First-principles data

| Compound | Symmetry | System | Theory | Remark | Result |
|---|---|---|---|---|---|
| one Mg atom on free-standing monolayer 1H-MoSe2 with a vacancy of one Mo and all its six Se neighbours | - | - | r²SCAN+rVV10 | not checked against measurements; the empty opening is metastable; the atom falls into the opening, which then holds it; a hop in from further out wasn't calculated; leaving the opening costs more | barrier to cross the sheet from its landing position 0.00 eV |
| cubic TiC | Fm3̄m | random substitution of titanium by silicon, 5.8 per 100 lattice sites, or 12% of the Ti sites | GGA-PBEsol | - | shortest Si–Si distance 2.99 Å; d_min(Si–Ti) 2.96 Å; d_min(Si–C) 2.01 Å; shortest Ti–Ti distance 2.98 Å; d_min(Ti–C) 2.11 Å; shortest C–C distance 2.80 Å |
| CH₂CO(ads) on Co(0001) | - | - | r²SCAN+rVV10//rev-vdW-DF2 | the same calculation in rev-vdW-DF2 missed its lab check on binding energies | Gibbs adsorption energy within the harmonic approximation at 200 °C and 10 Pa -0.16 eV; Gibbs adsorption energy within the harmonic approximation at 300 °C and 10 Pa 0.11 eV; Gibbs adsorption energy within the harmonic approximation at 400 °C and 10 Pa 0.37 eV |
| unsupported 8-cation-layer (011) slab cleaved from ferroelectric o-Hf₀.₅Zr₀.₅O₂ (Pca21) | - | polar axis c, Hf and Zr in alternate planes, with 1 × (NH2⁻ added on the positive face and H⁺ added on the negative face) per 37 Å² cell | r²SCAN+rVV10 | not checked against measurements | average bond length d_avg in cation layer 7 counted from the face on the positive side of the polarization 2.146 Å; average bond length d_avg in cation layer 8 counted from the face on the positive side of the polarization 2.087 Å |
| α-cristobalite SiO2(101) with 4.9 single silanols per nm² | - | ordered monolayer of the aminosilane C22H49NSi (O-H* + R-SiMe2(NMe2) → O-SiMe2R* + HNMe2, R = octadecyl), 2.45 molecules per nm², 2 per cell | BEEF-vdW on rev-vdW-DF2 geometries | this kind of calculation missed its lab check; such changes were mostly too negative | ΔWF upon coating (vacuum-level offset, band bending not included) -0.64 eV |
| aqueous conversion of [GeCl(H2O)2]⁺ (trigonal pyramidal, singlet) to [GeCl(H2O)3]⁺ (seesaw, singlet) | - | balanced by liquid water | r²SCAN-D4/SMD//B3LYP-D4 with no outer waters | not checked against measurements | standard ΔG at 25 °C 1.7 kJ mol⁻¹ |
| gas-phase reaction MoOF4 + Si(OOH)(OSiH3)3 → Mo(OOSi(OSiH3)3)(OH)F4 | - | second reactant: a molecular model of a hydroperoxide; surface modeled: silica | r²SCAN-D4//ωB97X-D3(BJ) | not checked against measurements; another of the model's groups binds in the highest saddle, which may lie too low | singlet TS enthalpy relative to isolated reactants (T = 298 K) 48.4 kJ mol⁻¹ |
| near-interface O vacancy in the nitrided SiO₂/4H-SiC system on the polar (0001) and (000-1) faces | - | 1.5 Å into the amorphous SiO2 from interface 2, the C face, (000-1), of 4H-SiC against nitrided SiO2, at a site bonded to 2 Si | HISS | one site in one model; a metastable level in HSE06; the same calculation in HSE06 missed its lab check | Fermi level above the 4H-SiC VBM at which charge states +2 and +1 have equal formation energy 1.05 eV; Fermi level above the 4H-SiC VBM at which charge states +1 and 0 have equal formation energy 0.71 eV |
| MoOCl₄ adsorbate on a hydroxylated α-Al₂O₃(0001) surface with a bridging OH coverage of 15.3 per nm² | - | coverage 0.73 per nm², intact | RPA@PBEsol//r²SCAN+rVV10 | not checked against measurements; a bond of the surface opens | adsorption energy (negative if bound) -0.50 eV |
| zinc blende GaP | F4̄3m | phosphorus vacancy defect, charge +2, spin 1/2, about C3v symmetry, nucleus: Ga with 3 P at 2.31 Å, with the most spin, mean of 3 alike | PBEsol on HSE06 geometries | this charge is never the stable one; the isotropic part lacks core polarization | isotropic hyperfine parameter a(⁶⁹Ga) 53.8 MHz; b(⁶⁹Ga) (axial hf term, A∥ = a + 2b) 29.5 MHz |
| rhombohedral Al₅Mo | R3̄c | aluminum interstitial, Al-Al dumbbell on Al's site, lowest such form found | r²SCAN | - | relaxation volume in a 192-site supercell 23.1 Å3 |
| one F atom on free-standing monolayer h-BN with a four-atom hole (one N and its three neighbours) whose 6 rim atoms are replaced by O | - | at the transition state for passing through | r²SCAN+rVV10 | - | substrate deformation energy 0.01 eV; total magnetic moment μ_tot (spin contribution) 1 μB |
| hafnon (HfSiO₄) | - | boron atom occupying a silicon lattice site, charge +1, spin 1, about C2v symmetry, nucleus: Si with 4 O at 1.62 to 1.63 Å, 3.53 Å from the atom with the most spin, mean of 2 alike | DD-PBE0 on HSE06 geometries | a lower, rearranged state exists | spin density integrated over the atom's Voronoi cell -0.001 electrons |
| one Cs atom on a perfect, vacancy-free 1T-ZrS₂ ML sheet (freestanding) | - | where it lands, in a periodic sheet of 48 atoms | r²SCAN+rVV10 | the spin state depends on the k-mesh | HOMO energy referenced to vacuum at the atom-bearing face -3.94 eV; ε_LUMO relative to E_vac on the atom's side -3.87 eV |
| MoF₆ + SiH₃ → MoF₅ + SiH₃F (abstraction, gas phase) | - | - | PW6B95-D3(BJ)//ωB97X-D3(BJ) | the same calculation in ωB97M-V missed its lab check on transition metals' reaction enthalpies | enthalpy of reaction at 298 K -269.7 kJ mol⁻¹ |
| Al-O bond breaking by aqueous HF/H₃O⁺ etchant in the Al(OH)₂(H₂O)-OSi(OH)₃ cluster model of Al silicate | - | 3 further explicit waters, etchant at 1 mol/L, its parts already together, a path on which the metal first binds the new group | LC-ωPBE-D3(BJ)/SMD//B3LYP-D4 | this method missed its lab check; includes the metal's uptake of water; the metal may hold too few waters; forms with a further bridge, which can be much lower, were left out | Gibbs energy ΔG of the post-reactive complex relative to the reactants at infinite separation (25 °C) -34.4 kJ mol⁻¹ |
| gaseous BH3(NMe3) | - | name: trihydrido(trimethylamine)boron | ωB97X-D3(BJ) | - | r(B-H) (center to ligand) 1.218 Å; B-N internuclear distance 1.644 Å; angle subtended at B by two H atoms 113 degrees; H–B–N interatomic angle 106 degrees |
| monoclinic InGaZnO₄ | P2/m | vacancy–hydrogen complex (v_{Ga}–Hᵢ), with its cations ordered, net spin 1 μB at charge -1 and 0 μB at charge -2 | HSE | one charge is never the lowest (negative U); such values missed their lab check | Franck–Condon energy EFC in final charge state -1, from the ground-state geometry of initial charge state -2 0.74 eV; Huang–Rhys factor on the q = -1 potential energy surface, starting from the q = -2 structure 26; ħω_eff, charge state q = -1, along the -1/-2 configuration coordinate 21 meV; Franck–Condon energy EFC in final charge state -2, from the ground-state geometry of initial charge state -1 1.16 eV; Huang–Rhys factor on the q = -2 potential energy surface, starting from the q = -1 structure 36; ħω_eff, charge state q = -2, along the -1/-2 configuration coordinate 28 meV |
| gas-phase dissociation Ta(O)Me3 → TaMe3 + O | - | - | ωB97M-V//ωB97X-D3(BJ) | not checked against measurements; a ground state's spin is unsure; spin-contaminated | dissociation energy at 0 K 8.54 eV |
| Ge(100)-(2×1):H,OH (one of each per dimer, OH at the same end of every dimer in a row) | - | band of the antisymmetric Hf-Cl stretch of Cl bonded to Hf (one mode per cell) at the reacting site after the step O-H* + HfCl4 → O-HfCl3* + HCl, 1.3 nm² cell | GGA-PBEsol | the product may have lower forms | mean bond length ⟨r⟩ of the stretching bonds 2.404 Å |
| OH-terminated m-HfO₂(1̄11) (terminal OH: 2.3 nm⁻², bridging OH: 2.3 nm⁻²) | - | C atom (bonded to 2 F and 2 C; one of 4 alike) of intact adsorbed octafluorocyclobutane, coverage 0.76 per nm² | HSE06 ΔSCF on r²SCAN+rVV10 geometries | not checked against measurements | core-level C 1s binding-energy shift (relative to C bonded to 2 F and 2 C in gaseous C4F8) -0.45 eV |
| gaseous OsO3 | - | name: osmium trioxide | ωB97M-V//ωB97X-D3(BJ) | not checked against measurements; unsure, as CCSD(T) disagrees | vertical electron affinity 2.28 eV; vertical detachment energy (VDE) of the anion 2.89 eV |
| Si–Si bond oxidation in Si(SiH₃)(OH)₂-SiH₃ (Si cluster model) by aqueous HO₂⁻ | - | 3 further explicit waters, etchant at 1 mol/L, multistep oxidation | DLPNO-CCSD(T)/CBS//B3LYP-D4 plus ωB97M-V/SMD solvation | this method missed its lab check | ΔG of the reactant complex vs. separated reactants (25 °C) -15.2 kJ mol⁻¹; ΔG_TS1 relative to the sum of the isolated reactants (Si–O bond making, T = 25 °C) 17.4 kJ mol⁻¹; free energy ΔG of the reaction intermediate referenced to infinitely separated reactants (adduct, 25 °C) 3.0 kJ mol⁻¹; Gibbs free energy change from the free reactants to the second transition state (Si–O bond forms as the Si–Si and O–O bonds break, with 3 hydrogen transfers) at 25 °C 8.0 kJ mol⁻¹; Gibbs energy ΔG of the post-reactive complex relative to the reactants at infinite separation (25 °C) -572.6 kJ mol⁻¹ |
| decomposition of adsorbed CH₃CHCH to adsorbed CH₃CCH and adsorbed H on the silicon-terminated (101̄1) face of hexagonal MoSi₂ | - | - | optB88-vdW//rev-vdW-DF2 | the same calculation in rev-vdW-DF2 missed its lab check | activation energy (Ea) relative to the adsorbed reactant state 0.80 eV |